Within rev-vdW-DF2, MnPS3 [C2/m] (+1.5% uniaxial strain along [010], other dimensions held) is found to have a ⟨d_NN⟩ of 2.153 Å, a min. P–1NN distance of 2.045 Å and a largest P–ligand distance in the first coordination shell of 2.208 Å.
Within DFT-PBE, hcp Cu [P6₃/mmc] is found to have a DOS near E_F (about ±0.2 eV) of 0.326 states/eV per atom and a ⟨v_F⟩ of 9.957 10⁵ m/s.